First-principles data

formula & space group & theory & formation enthalpy [eV atom⁻¹] & measured \\
\hline
tetragonal BaTiO$_3$ & P4mm & PBEsol & -3.2 & formation enthalpy -1659.8 kJ/mol, or -3.4405 eV/atom (298 K) \\